When Mg migration by the vacancy mechanism in W2C in P-31m (on W's site, paired with a vacancy of W) is calculated with PBEsol on r2SCAN geometries (remark: not checked against measurements), the binding energy of the solute–vacancy pair (positive values mean binding) is 0.06 eV.
We ran optB86b-vdW on r2SCAN geometries on Re migration by the vacancy mechanism in WSi2 in I4/mmm (on W's site, paired with a vacancy of W) (remark: not checked against measurements; may not be converged with the cell's size; a structure wasn't relaxed in its final electronic state) and found that its binding energy of the solute–vacancy pair (positive values mean binding) is 0.13 eV.
We ran RPBE on r2SCAN geometries on In diffusion via vacancies in tantalum nitride (TaN) in #187 (on N's site, paired with a vacancy of N) (remark: not checked against measurements; may not be converged with the cell's size; a structure wasn't relaxed in its final electronic state) and found that its binding energy of the solute–vacancy pair (positive values mean binding) is 0.90 eV.
We ran r²SCAN on In diffusion via vacancies in zirconium carbide (ZrC) in #225 (on Zr's site, paired with a vacancy of Zr) (remark: not checked against measurements) and found that its binding energy of the solute–vacancy pair (positive values mean binding) is 2.44 eV.
When Fe diffusion via vacancies in intermetallic IrAl in #221 (on Ir's site, paired with a vacancy of Ir) is calculated with optB86b-vdW on r2SCAN geometries (remark: not checked against measurements; may not be converged with the cell's size), the binding energy of the solute–vacancy pair (positive values mean binding) is -0.07 eV.
We ran PBEsol on r2SCAN geometries on Ni migration by the vacancy mechanism in OsAl in Pm-3m (on Os's site, paired with a vacancy of Os) (remark: not checked against measurements) and found that its binding energy of the solute–vacancy pair (positive values mean binding) is 0.17 eV.
When Ca diffusion via vacancies in niobium carbide (NbC) in #225 (on Nb's site, paired with a vacancy of Nb) is calculated with RPBE on r2SCAN geometries (remark: not checked against measurements; the ideal crystal is unstable in this method), the binding energy of the solute–vacancy pair (positive values mean binding) is -0.07 eV.
When Na diffusion via vacancies in dinickel silicide (Ni2Si) in #62 (on Ni's site, paired with a vacancy of Ni, axes b < a < c) is calculated with r²SCAN (remark: not checked against measurements), the binding energy of the solute–vacancy pair (positive values mean binding) is 0.33 eV.
We ran RPBE on r2SCAN geometries on Rh diffusion via vacancies in iridium oxide (IrO2) in #136 (on Ir's site, paired with a vacancy of Ir) (remark: not checked against measurements) and found that its binding energy of the solute–vacancy pair (positive values mean binding) is 0.01 eV.
When Ag migration by the vacancy mechanism in Ti3SiC2 in P63/mmc (on Si's site, paired with a vacancy of Si) is calculated with r²SCAN (remark: not checked against measurements), the binding energy of the solute–vacancy pair (positive values mean binding) is -0.03 eV.
When Fe diffusion via vacancies in hafnium nitride (HfN) in #225 (on Hf's site, paired with a vacancy of Hf) is calculated with r²SCAN (remark: not checked against measurements), the binding energy of the solute–vacancy pair (positive values mean binding) is -0.01 eV.
We ran optB86b-vdW on r2SCAN geometries on Sc migration by the vacancy mechanism in MoSi2 in I4/mmm (on Mo's site, paired with a vacancy of Mo) (remark: not checked against measurements; may not be converged with the cell's size) and found that its binding energy of the solute–vacancy pair (positive values mean binding) is 0.16 eV.
We ran PBEsol on r2SCAN geometries on Os migration by the vacancy mechanism in Pd2Si in P-62m (on Pd's site, paired with a vacancy of Pd) (remark: not checked against measurements) and found that its binding energy of the solute–vacancy pair (positive values mean binding) is 0.17 eV.
When Ca migration by the vacancy mechanism in Ti2AlC in P63/mmc (on Al's site, paired with a vacancy of Al) is calculated with RPBE on r2SCAN geometries (remark: not checked against measurements; a structure wasn't relaxed in its final electronic state), the binding energy of the solute–vacancy pair (positive values mean binding) is 0.00 eV.
We ran RPBE on r2SCAN geometries on Nb diffusion via vacancies in platinum dialuminide (PtAl2) in #225 (on Al's site, paired with a vacancy of Al) (remark: not checked against measurements) and found that its binding energy of the solute–vacancy pair (positive values mean binding) is 0.10 eV.
When Ir migration by the vacancy mechanism in RuTi in Pm-3m (on Ru's site, paired with a vacancy of Ru) is calculated with optB86b-vdW on r2SCAN geometries (remark: not checked against measurements), the binding energy of the solute–vacancy pair (positive values mean binding) is 0.12 eV.